Relaxed structures from a DFT study of interstitial O near the interface of SiO2 on the polar faces of 4H-SiC (model 3)

They can include metastable forms and reference structures, such as a clean host or a free molecule. Learned potentials proposed many of the starting structures, and made any amorphous part.

A periodic cell (C91H8O63Si119, charge +1, net moment 1 μB), relaxed in r2SCAN:
281
Lattice="11.0972 0 0 -0.4268 11.089 0 -0.2774 0.1456 26.3739" pbc="T T T"
C 8.068 0.753 0.609
C 7.146 3.751 0.641
C 4.13 4.492 0.575
C 3.286 7.476 0.578
C 0.059 0.034 0.731
C 5.04 1.512 0.652
C 1.962 2.171 0.719
C 10.138 2.999 0.713
C 1.164 5.211 0.734
C 6.325 6.706 0.736
C 5.523 9.638 0.658
C 9.308 5.952 0.781
C 0.348 8.158 0.78
C 8.53 8.963 0.801
C 2.431 10.399 0.828
Si 9.792 1.241 1.239
Si 6.779 1.984 1.213
Si 3.716 2.743 1.173
Si 2.875 5.733 1.246
Si 0.733 3.487 1.316
Si 8.853 4.228 1.298
Si 5.858 4.979 1.252
Si 8.041 7.188 1.329
Si 5.023 7.936 1.281
Si 7.196 10.164 1.334
Si 4.204 10.876 1.257
Si -0.096 6.444 1.354
Si 2.042 8.648 1.359
Si 10.245 9.43 1.39
Si 1.642 0.533 1.602
C 6.795 1.951 3.078
C 3.723 2.759 3.115
C 9.757 1.251 3.173
C 0.75 3.49 3.217
C 8.852 4.221 3.206
C 5.855 4.972 3.157
C 2.885 5.727 3.176
C -0.095 6.449 3.244
C 8.019 7.19 3.225
C 5.016 7.935 3.187
C 7.191 10.133 3.213
C 4.183 10.888 3.187
C 2.048 8.662 3.253
C 10.192 9.409 3.274
C 1.639 0.54 3.401
Si 5.501 3.183 3.578
Si 6.331 0.262 3.806
Si 8.471 2.478 3.792
Si 2.457 4.002 3.809
Si 10.56 4.729 3.849
Si 7.56 5.449 3.823
Si 4.581 6.214 3.817
Si 6.733 8.413 3.833
Si 3.748 9.171 3.849
Si 3.367 1.063 3.868
Si 0.328 1.782 3.89
Si 1.607 6.945 3.864
Si 9.727 7.682 3.869
Si 0.78 9.883 3.934
Si 8.897 10.633 3.855
C 5.771 2.914 5.351
C 6.344 0.206 5.715
C 8.52 2.47 5.708
C 2.374 4.045 5.734
C 10.524 4.75 5.749
C 7.504 5.43 5.743
C 4.537 6.302 5.732
C 6.721 8.401 5.736
C 3.372 1.121 5.777
C 0.345 1.787 5.778
C 1.582 6.976 5.762
C 9.703 7.685 5.767
C 3.724 9.219 5.751
C 0.767 9.917 5.814
C 8.885 10.63 5.756
O 4.964 3.724 6.155
Si 6.884 1.862 6.333
Si 1.618 0.564 6.415
Si 9.76 1.255 6.383
Si 0.69 3.53 6.392
Si 8.834 4.219 6.361
Si 2.84 5.765 6.389
Si -0.117 6.468 6.395
Si 7.996 7.19 6.38
Si 4.994 8.002 6.379
Si 2.034 8.689 6.416
Si 10.147 9.409 6.415
Si 7.186 10.098 6.371
Si 4.192 10.922 6.386
Si 3.499 2.825 6.504
Si 5.806 5.225 6.487
C 6.699 2.038 8.198
C 8.849 4.253 8.239
C 1.594 0.566 8.309
C 9.71 1.282 8.26
C 3.673 2.794 8.322
C 0.731 3.524 8.285
C 5.838 5.045 8.308
C 2.858 5.746 8.279
C -0.109 6.483 8.286
C 7.999 7.211 8.264
C 4.996 7.961 8.272
C 2.023 8.691 8.305
C 10.138 9.424 8.306
C 7.152 10.144 8.26
C 4.154 10.912 8.265
Si 7.138 3.772 8.84
Si 10.977 0.059 8.947
Si 8 0.787 8.871
Si 4.981 1.551 8.877
Si 10.121 3.009 8.892
Si 4.113 4.525 8.943
Si 1.154 5.252 8.934
Si 9.283 5.987 8.898
Si 6.299 6.764 8.927
Si 3.291 7.462 8.944
Si 8.439 8.925 8.938
Si 5.435 9.68 8.902
Si 2.446 10.415 8.933
Si 1.987 2.289 8.976
Si 0.318 8.204 8.961
C 7.983 0.785 10.739
C 7.136 3.768 10.702
C 4.976 1.555 10.76
C 10.125 3.005 10.767
C 4.121 4.51 10.816
C 1.156 5.254 10.831
C 9.297 5.995 10.781
C 6.302 6.742 10.787
C 8.441 8.918 10.848
C 5.426 9.669 10.782
C 2.438 10.422 10.824
C 10.966 0.075 10.854
C 2.014 2.301 10.863
C 3.282 7.449 10.85
C 0.321 8.222 10.879
Si 6.702 2.037 11.3
Si 8.857 4.259 11.329
Si 5.856 5.004 11.335
Si 9.648 1.305 11.445
Si 0.712 3.532 11.443
Si 5.002 7.942 11.424
Si 7.138 10.152 11.405
Si 4.154 10.909 11.41
Si 1.585 0.568 11.469
Si 3.739 2.794 11.496
Si 2.848 5.722 11.509
Si -0.106 6.493 11.488
Si 8.011 7.176 11.47
Si 2.032 8.713 11.515
Si 10.134 9.449 11.538
C 6.697 2.016 13.106
C 8.884 4.271 13.147
C 5.839 5.005 13.146
C 1.586 0.604 13.345
C 0.686 3.536 13.316
C 5.008 7.903 13.29
C 7.122 10.128 13.275
C 4.172 10.904 13.289
C 9.593 1.315 13.366
C -0.081 6.505 13.405
C 8.012 7.129 13.391
C 2.062 8.741 13.446
C 3.773 2.799 13.468
C 2.846 5.695 13.46
C 10.137 9.477 13.496
Si 6.305 0.351 13.79
Si 3.341 1.041 13.942
Si 0.219 1.811 13.867
Si 8.265 2.67 13.879
Si 5.63 3.317 13.913
Si 10.491 4.777 13.909
Si 7.519 5.282 13.909
Si 4.615 6.159 13.891
Si 6.721 8.372 13.872
Si 9.7 7.702 14.045
Si 3.835 9.183 13.989
Si 8.76 10.677 14.018
Si 2.367 3.931 14.069
Si 1.633 7.016 14.062
Si 0.788 10.01 14.094
C 7.147 3.742 15.129
O 6.429 0.572 15.402
O 0.069 1.878 15.477
O 10.178 4.837 15.533
O 4.845 5.956 15.497
H 9.692 7.673 15.527
O 6.68 8.275 15.495
O 3.404 0.859 15.561
O 4.204 9.171 15.618
O 8.437 10.688 15.648
O 2.029 3.648 15.697
O 1.767 7.22 15.693
O 0.995 10.258 15.736
H 7.154 3.733 16.215
Si 0.992 2.658 16.548
Si 5.523 8.768 16.522
Si 7.091 11.12 16.471
Si 2.383 0.179 16.619
Si 10.488 4.895 17.12
Si 4.696 6.059 17.097
Si 1.852 6.762 17.247
O 6.277 9.974 17.302
O 1.686 1.457 17.361
O 7.901 1.227 17.463
O -0.021 3.442 17.533
O 0.568 5.887 17.5
O 3.16 5.865 17.5
O 5.178 7.553 17.529
O 5.512 4.881 17.817
O 2.715 10.536 17.825
O 9.297 5.51 18.031
O 1.826 7.856 18.435
Si 7.609 1.682 18.965
O 7.05 3.196 19.02
Si 5.73 4.109 19.219
O 10.505 7.65 19.44
Si 2.586 10.529 19.44
Si 9.622 6.272 19.456
O 4.476 3.168 19.626
O 6.54 0.69 19.69
Si 0.906 8.221 19.733
O 9.011 1.613 19.773
O 3.842 9.613 19.917
O 1.161 9.83 19.857
O 8.179 6.674 20.04
O 3.08 0.934 20.078
O 10.428 5.156 20.335
O 5.978 5.215 20.369
O 5.881 7.87 20.516
Si 3.866 2.178 20.766
Si 6.769 6.553 20.806
Si 4.783 8.936 21.044
O 1.355 7.615 21.18
Si 6.296 0.601 21.303
Si 9.079 1.675 21.379
O 5.051 1.553 21.681
O 2.937 3.046 21.756
O 9.445 3.166 21.838
Si 10.371 4.485 21.803
O 5.59 10.161 21.756
O 10.155 0.628 21.97
O 7.633 1.217 21.983
O 2.817 5.699 22.09
O 3.815 8.138 22.055
Si 2.475 7.273 22.295
O 0.709 4.15 22.437
O 7.101 6.397 22.39
Si 2.309 4.254 22.612
O 9.651 5.567 22.742
O 8.764 9.608 23.24
Si 8.272 5.989 23.415
Si 9.532 11.028 23.407
O 2.022 7.585 23.862
O -0.102 10.986 24.095
O 2.715 4.189 24.2
O 8.689 7.254 24.316
O 9.063 0.817 24.421
Si 8.085 8.719 24.41
O 7.805 4.885 24.473
O 6.477 8.602 24.523
O 7.154 2.41 24.64
O 5.297 4.13 24.584
O 5.979 11.086 24.632
O 4.103 6.408 24.746
O 3.974 9.106 24.677
Si 3.181 7.726 25.035
Si 7.625 0.966 25.135
Si 3.933 4.824 25.077
Si 6.778 3.864 25.157
Si 5.404 9.663 25.169
Si 0.837 0.37 25.54
O 1.356 1.953 25.68
O 8.579 9.413 25.78
O 1.768 10.539 25.778
H 4.745 1.622 25.926
H 9.892 3.177 25.988
H 0.833 5.354 26.009
H 6.071 6.869 26.015
H 9.064 6.117 26.065
H 0.07 8.314 26.056

A periodic cell (C91H8O63Si119, charge +1, net moment 1 μB), relaxed in r2SCAN:
281
Lattice="11.0972 0 0 -0.4268 11.089 0 -0.2774 0.1456 26.3739" pbc="T T T"
C 8.05 0.775 0.641
C 7.149 3.753 0.648
C 4.136 4.488 0.582
C 3.287 7.477 0.577
C 0.054 0.04 0.729
C 5.042 1.513 0.669
C 1.971 2.171 0.72
C 10.15 2.996 0.692
C 1.169 5.212 0.727
C 6.324 6.702 0.734
C 5.521 9.637 0.659
C 9.315 5.957 0.764
C 0.347 8.163 0.775
C 8.526 8.977 0.788
C 2.428 10.399 0.825
Si 9.788 1.249 1.243
Si 3.725 2.74 1.193
Si 2.88 5.731 1.242
Si 6.757 2.011 1.266
Si 0.742 3.486 1.306
Si 8.87 4.226 1.273
Si 5.863 4.972 1.269
Si -0.091 6.447 1.346
Si 8.046 7.2 1.299
Si 5.024 7.933 1.278
Si 7.189 10.174 1.341
Si 4.201 10.874 1.259
Si 2.042 8.648 1.358
Si 10.243 9.436 1.384
Si 1.638 0.534 1.598
C 3.728 2.747 3.125
C 9.746 1.262 3.178
C 6.749 1.997 3.156
C 0.765 3.486 3.206
C 8.884 4.216 3.169
C 5.877 4.966 3.169
C 2.896 5.722 3.164
C -0.084 6.451 3.236
C 8.033 7.215 3.188
C 5.02 7.932 3.184
C 7.18 10.148 3.22
C 4.179 10.878 3.183
C 2.05 8.657 3.251
C 10.189 9.415 3.268
C 1.627 0.533 3.394
Si 5.449 3.216 3.744
Si 6.315 0.28 3.819
Si 8.457 2.494 3.799
Si 2.474 3.991 3.801
Si 10.587 4.724 3.83
Si 7.621 5.466 3.759
Si 4.593 6.208 3.804
Si 6.736 8.419 3.821
Si 3.752 9.161 3.846
Si 3.355 1.041 3.865
Si 0.325 1.783 3.885
Si 1.621 6.937 3.857
Si 9.735 7.687 3.858
Si 0.777 9.878 3.93
Si 8.891 10.641 3.851
C 5.46 3.192 5.628
C 7.647 5.462 5.639
C 6.313 0.267 5.72
C 8.455 2.495 5.71
C 2.481 3.996 5.719
C 10.602 4.729 5.732
C 4.607 6.197 5.735
C 6.728 8.41 5.727
C 3.34 1.05 5.766
C 0.334 1.782 5.773
C 1.62 6.946 5.761
C 9.717 7.685 5.764
C 3.745 9.166 5.753
C 0.766 9.898 5.811
C 8.876 10.635 5.752
Si 5.934 4.924 6.112
Si 6.747 1.985 6.314
Si 3.767 2.785 6.345
Si 8.904 4.222 6.32
Si 8 7.175 6.341
Si 1.621 0.551 6.394
Si 9.729 1.27 6.37
Si 0.779 3.505 6.372
Si 2.889 5.711 6.372
Si -0.095 6.458 6.378
Si 5.024 7.935 6.366
Si 2.043 8.668 6.405
Si 10.146 9.406 6.401
Si 7.167 10.129 6.357
Si 4.179 10.895 6.373
C 6.199 4.677 7.887
C 6.761 1.932 8.211
C 8.963 4.21 8.216
C 1.616 0.565 8.295
C 9.734 1.262 8.253
C 3.785 2.841 8.256
C 0.792 3.511 8.272
C 2.798 5.763 8.279
C -0.134 6.484 8.277
C 7.948 7.148 8.254
C 4.968 8.008 8.271
C 2.014 8.694 8.302
C 10.133 9.408 8.299
C 7.159 10.109 8.256
C 4.152 10.932 8.263
O 5.379 5.432 8.73
Si 7.321 3.597 8.816
Si 10.995 0.051 8.935
Si 8.037 0.732 8.862
Si 5.024 1.561 8.885
Si 2.054 2.287 8.929
Si 10.198 2.975 8.875
Si 1.115 5.256 8.925
Si 9.274 5.957 8.894
Si 3.264 7.476 8.948
Si 8.437 8.901 8.93
Si 5.425 9.717 8.896
Si 2.454 10.418 8.925
Si 3.905 4.526 9.038
Si 6.26 6.942 9.009
Si 0.312 8.198 8.954
C 7.996 0.774 10.736
C 7.141 3.77 10.663
C 10.975 0.069 10.847
C 4.98 1.557 10.768
C 2.034 2.296 10.839
C 10.14 2.996 10.756
C 1.145 5.255 10.83
C 9.292 5.994 10.78
C 6.306 6.775 10.825
C 8.445 8.913 10.845
C 5.426 9.676 10.784
C 2.444 10.419 10.821
C 4.079 4.498 10.865
C 3.28 7.447 10.86
C 0.32 8.218 10.877
Si 6.71 2.029 11.29
Si 8.868 4.254 11.318
Si 5.851 5.004 11.31
Si 9.659 1.297 11.439
Si 0.723 3.524 11.434
Si 4.99 7.961 11.45
Si 7.143 10.15 11.407
Si 4.154 10.912 11.413
Si 1.592 0.566 11.457
Si 3.734 2.776 11.523
Si 2.823 5.73 11.541
Si -0.111 6.492 11.488
Si 8.023 7.182 11.49
Si 2.029 8.716 11.518
Si 10.138 9.448 11.533
C 6.705 2.015 13.097
C 8.889 4.266 13.136
C 5.842 5.001 13.125
C 1.591 0.604 13.338
C 0.694 3.532 13.31
C 5.005 7.906 13.307
C 7.125 10.125 13.277
C 4.174 10.903 13.294
C 9.599 1.313 13.361
C -0.081 6.504 13.406
C 8.016 7.128 13.404
C 2.062 8.743 13.45
C 3.776 2.793 13.484
C 2.842 5.698 13.481
C 10.138 9.476 13.494
Si 6.309 0.351 13.788
Si 0.223 1.808 13.863
Si 8.271 2.667 13.872
Si 5.636 3.315 13.906
Si 10.494 4.773 13.905
Si 7.523 5.277 13.898
Si 4.62 6.155 13.892
Si 6.724 8.373 13.881
Si 3.343 1.036 13.951
Si 3.832 9.187 14.002
Si 8.763 10.677 14.019
Si 2.367 3.928 14.08
Si 1.629 7.022 14.073
Si 9.705 7.703 14.054
Si 0.786 10.012 14.092
C 7.15 3.742 15.118
O 6.435 0.58 15.399
O 0.069 1.875 15.472
O 10.176 4.831 15.528
O 4.869 5.945 15.493
H 9.705 7.68 15.536
O 6.682 8.28 15.502
O 3.4 0.85 15.569
O 4.201 9.175 15.629
O 8.439 10.693 15.649
O 2.023 3.644 15.703
O 1.753 7.238 15.702
O 0.985 10.259 15.733
H 7.154 3.738 16.204
Si 5.524 8.771 16.529
Si 7.093 11.126 16.474
Si 2.374 0.174 16.625
Si 0.984 2.652 16.551
Si 10.484 4.891 17.118
Si 4.701 6.056 17.094
Si 1.849 6.762 17.251
O 6.276 9.981 17.303
O 1.677 1.452 17.364
O 7.9 1.231 17.468
O -0.034 3.435 17.531
O 0.571 5.875 17.495
O 3.161 5.866 17.479
O 5.18 7.55 17.528
O 5.508 4.878 17.82
O 2.703 10.527 17.829
O 9.296 5.511 18.028
O 1.825 7.843 18.447
Si 7.604 1.683 18.972
O 7.042 3.196 19.025
Si 5.722 4.107 19.226
O 10.499 7.648 19.437
Si 2.578 10.527 19.446
Si 9.615 6.271 19.457
O 4.467 3.168 19.629
O 6.536 0.688 19.693
Si 0.9 8.216 19.741
O 9.004 1.617 19.781
O 3.837 9.614 19.92
O 1.154 9.826 19.86
O 8.169 6.672 20.034
O 3.07 0.934 20.076
O 10.419 5.158 20.34
O 5.969 5.217 20.371
O 5.875 7.871 20.516
Si 3.854 2.177 20.769
Si 6.763 6.555 20.808
Si 4.776 8.936 21.048
O 1.343 7.613 21.188
Si 6.288 0.601 21.307
Si 9.066 1.687 21.389
O 5.04 1.551 21.681
O 2.924 3.045 21.758
O 9.423 3.182 21.842
Si 10.361 4.492 21.811
O 5.582 10.161 21.76
O 10.147 0.651 21.986
O 7.621 1.222 21.987
O 2.806 5.696 22.091
O 3.807 8.134 22.053
Si 2.468 7.27 22.301
O 0.698 4.148 22.442
O 7.098 6.4 22.39
Si 2.3 4.252 22.62
O 9.647 5.577 22.751
O 8.749 9.626 23.233
Si 8.265 5.999 23.423
Si 9.519 11.043 23.42
O 2.017 7.585 23.866
O -0.11 10.992 24.096
O 2.711 4.188 24.204
O 8.682 7.271 24.313
O 9.054 0.823 24.444
Si 8.074 8.736 24.404
O 7.794 4.899 24.482
O 6.467 8.608 24.514
O 7.154 2.418 24.642
O 5.293 4.128 24.585
O 5.974 11.094 24.647
O 4.097 6.405 24.746
O 3.97 9.108 24.677
Si 3.18 7.726 25.038
Si 3.931 4.82 25.085
Si 7.613 0.979 25.16
Si 6.773 3.868 25.166
Si 5.399 9.667 25.172
Si 0.837 0.373 25.54
O 1.371 1.949 25.678
O 8.562 9.444 25.769
O 1.762 10.532 25.775
H 4.769 1.631 25.944
H 9.918 3.155 25.967
H 0.839 5.356 26.001
H 9.086 6.125 26.049
H 6.056 6.85 26.012
H 0.071 8.321 26.051

A periodic cell (C91H8O63Si119, charge +1, net moment 1 μB), relaxed in r2SCAN:
281
Lattice="11.0972 0 0 -0.4268 11.089 0 -0.2774 0.1456 26.3739" pbc="T T T"
C 4.128 4.523 0.58
C 3.279 7.511 0.573
C 0.048 0.074 0.726
C 8.037 0.815 0.651
C 5.034 1.551 0.677
C 1.961 2.207 0.722
C 10.136 3.038 0.697
C 7.139 3.792 0.65
C 1.158 5.247 0.723
C 6.318 6.744 0.731
C 5.513 9.675 0.659
C 9.305 6.004 0.763
C 0.341 8.202 0.773
C 8.514 9.012 0.805
C 2.424 10.437 0.832
Si 9.783 1.284 1.236
Si 3.714 2.777 1.195
Si 2.87 5.765 1.239
Si 6.744 2.055 1.276
Si 0.731 3.522 1.307
Si 8.857 4.277 1.273
Si 5.854 5.016 1.262
Si -0.098 6.486 1.342
Si 8.034 7.236 1.319
Si 5.016 7.971 1.277
Si 7.176 10.214 1.35
Si 4.198 10.912 1.265
Si 2.037 8.683 1.356
Si 10.235 9.472 1.386
Si 1.63 0.569 1.6
C 3.715 2.783 3.127
C 9.745 1.293 3.164
C 6.734 2.057 3.181
C 0.751 3.52 3.208
C 8.868 4.277 3.171
C 5.862 5.023 3.153
C 2.887 5.753 3.159
C -0.09 6.489 3.231
C 8.02 7.247 3.211
C 5.013 7.973 3.18
C 2.047 8.692 3.249
C 7.167 10.193 3.235
C 4.179 10.918 3.194
C 10.181 9.45 3.27
C 1.62 0.566 3.396
Si 5.416 3.307 3.742
Si 6.307 0.327 3.831
Si 8.479 2.546 3.759
Si 2.461 4.024 3.805
Si 10.579 4.766 3.828
Si 7.582 5.504 3.799
Si 4.582 6.249 3.801
Si 6.725 8.458 3.834
Si 3.748 9.196 3.848
Si 3.347 1.073 3.868
Si 0.318 1.814 3.887
Si 1.617 6.969 3.852
Si 9.731 7.721 3.861
Si 0.772 9.908 3.931
Si 8.885 10.676 3.855
C 8.493 2.558 5.648
C 5.414 3.323 5.632
C 2.469 4.011 5.723
C 10.595 4.767 5.728
C 7.583 5.5 5.707
C 4.58 6.254 5.705
C 6.721 8.457 5.736
C 6.316 0.363 5.785
C 3.331 1.064 5.764
C 0.319 1.8 5.778
C 1.621 6.97 5.75
C 9.725 7.712 5.759
C 3.748 9.205 5.75
C 0.765 9.916 5.811
C 8.871 10.664 5.757
Si 6.757 2.152 6.064
Si 8.897 4.288 6.314
Si 5.858 5.04 6.307
Si 1.61 0.564 6.401
Si 9.709 1.295 6.368
Si 3.748 2.783 6.354
Si 0.763 3.525 6.373
Si 2.89 5.734 6.364
Si -0.082 6.487 6.377
Si 8.014 7.222 6.358
Si 5.012 7.964 6.364
Si 2.045 8.684 6.404
Si 10.148 9.427 6.409
Si 7.17 10.167 6.386
Si 4.163 10.921 6.398
O 6.874 2.661 7.737
C 8.926 4.296 8.212
C 5.843 5.06 8.21
C 8.022 7.184 8.247
C 1.598 0.549 8.301
C 9.685 1.277 8.258
C 3.756 2.76 8.251
C 0.756 3.507 8.268
C 2.885 5.711 8.261
C -0.073 6.482 8.272
C 4.993 7.941 8.258
C 2.02 8.652 8.297
C 10.144 9.414 8.307
C 7.167 10.052 8.276
C 4.102 10.828 8.282
C 6.606 1.577 8.571
Si 7.218 4.008 8.8
Si 10.988 0.051 8.94
Si 2.031 2.28 8.925
Si 10.141 2.996 8.884
Si 4.155 4.484 8.897
Si 1.182 5.232 8.916
Si 9.336 6.001 8.883
Si 6.297 6.756 8.872
Si 3.298 7.425 8.929
Si 8.457 8.866 8.937
Si 5.427 9.635 8.91
Si 2.417 10.357 8.934
Si 8.089 0.601 8.977
Si 4.84 1.421 8.992
Si 0.329 8.187 8.953
C 7.148 3.719 10.626
C 6.311 6.698 10.75
C 8.026 0.701 10.817
C 4.933 1.489 10.84
C 2.031 2.272 10.835
C 10.139 2.964 10.76
C 4.135 4.465 10.787
C 1.168 5.223 10.816
C 9.314 5.96 10.767
C 3.291 7.413 10.84
C 5.434 9.63 10.796
C 2.436 10.376 10.828
C 0.327 8.187 10.875
C 8.454 8.87 10.852
C 10.552 11.133 10.853
Si 6.705 1.972 11.262
Si 8.879 4.22 11.307
Si 5.857 4.965 11.304
Si 0.729 3.498 11.427
Si 5.012 7.896 11.415
Si 7.151 10.084 11.443
Si 4.143 10.845 11.448
Si 1.598 0.539 11.46
Si 9.676 1.264 11.474
Si 3.732 2.764 11.514
Si 2.862 5.683 11.488
Si -0.092 6.458 11.48
Si 8.019 7.131 11.457
Si 2.036 8.671 11.514
Si 10.145 9.414 11.538
C 6.708 1.98 13.079
C 8.889 4.231 13.124
C 5.853 4.963 13.117
C 1.599 0.573 13.341
C 0.698 3.5 13.306
C 5.02 7.858 13.286
C 7.131 10.076 13.304
C 4.178 10.854 13.316
C 9.611 1.28 13.386
C 2.857 5.658 13.444
C -0.071 6.466 13.397
C 8.02 7.085 13.382
C 2.072 8.702 13.444
C 3.778 2.77 13.475
C 10.149 9.441 13.499
Si 6.317 0.315 13.791
Si 3.351 1.008 13.948
Si 0.236 1.779 13.873
Si 8.272 2.632 13.865
Si 5.641 3.279 13.895
Si 10.497 4.738 13.897
Si 7.528 5.241 13.89
Si 4.625 6.114 13.876
Si 6.731 8.321 13.882
Si 9.709 7.662 14.037
Si 3.844 9.133 13.998
Si 8.773 10.638 14.033
Si 2.375 3.902 14.069
Si 1.644 6.978 14.053
Si 0.802 9.976 14.093
C 7.154 3.706 15.109
O 6.452 0.561 15.4
O 0.09 1.852 15.482
O 10.173 4.796 15.521
O 4.853 5.905 15.483
H 9.695 7.628 15.519
O 6.692 8.211 15.504
O 3.413 0.843 15.568
O 4.215 9.116 15.624
O 2.033 3.632 15.697
O 1.782 7.189 15.681
O 1.012 10.234 15.734
O 8.45 10.655 15.663
H 7.157 3.697 16.195
Si 5.537 8.718 16.525
Si 7.099 11.091 16.477
Si 2.393 0.16 16.623
Si 1.004 2.639 16.554
Si 10.488 4.872 17.109
Si 4.697 6.014 17.085
Si 1.857 6.738 17.238
O 6.281 9.937 17.292
O 1.697 1.438 17.367
O 7.902 1.192 17.479
O -0.012 3.426 17.532
O 3.159 5.832 17.488
O 0.561 5.876 17.477
O 5.188 7.502 17.529
O 5.505 4.832 17.803
O 2.731 10.522 17.828
O 9.301 5.485 18.027
O 1.834 7.831 18.426
Si 7.603 1.66 18.977
O 7.04 3.171 19.025
Si 5.724 4.088 19.221
Si 9.621 6.263 19.446
O 10.508 7.639 19.419
Si 2.585 10.523 19.443
O 4.468 3.159 19.643
O 6.535 0.668 19.704
Si 0.908 8.21 19.719
O 9.002 1.609 19.788
O 1.157 9.82 19.835
O 3.838 9.61 19.932
O 8.177 6.673 20.018
O 3.067 0.928 20.082
O 5.977 5.215 20.349
O 10.425 5.164 20.345
O 5.882 7.871 20.509
Si 3.851 2.168 20.779
Si 6.769 6.552 20.791
Si 4.782 8.928 21.052
O 1.354 7.617 21.171
Si 6.287 0.591 21.318
Si 9.057 1.7 21.395
O 5.035 1.536 21.691
O 2.925 3.04 21.77
O 9.397 3.203 21.839
Si 10.356 4.498 21.816
O 5.586 10.15 21.773
O 10.148 0.684 22.003
O 7.616 1.224 21.996
O 2.79 5.695 22.093
O 3.818 8.118 22.056
Si 2.466 7.272 22.295
O 0.69 4.133 22.445
O 7.105 6.395 22.373
Si 2.292 4.249 22.624
O 9.658 5.589 22.763
O 8.74 9.661 23.245
Si 8.269 6.018 23.417
Si 9.514 11.074 23.434
O 2.012 7.606 23.857
O -0.113 11.017 24.104
O 2.705 4.201 24.209
O 8.674 7.301 24.298
Si 8.063 8.762 24.407
O 9.051 0.853 24.463
O 7.793 4.93 24.489
O 6.456 8.637 24.514
O 7.149 2.45 24.644
O 5.288 4.159 24.585
O 5.969 11.126 24.648
O 4.087 6.431 24.744
O 3.962 9.137 24.674
Si 3.172 7.754 25.032
Si 3.923 4.847 25.083
Si 7.604 1.013 25.166
Si 6.768 3.901 25.167
Si 5.39 9.699 25.171
Si 0.836 0.407 25.542
O 1.361 1.987 25.68
O 8.544 9.463 25.78
O 1.767 10.576 25.78
H 4.767 1.669 25.952
H 9.902 3.204 25.972
H 0.827 5.386 25.998
H 9.065 6.184 26.048
H 6.062 6.9 26.01
H 0.064 8.361 26.049
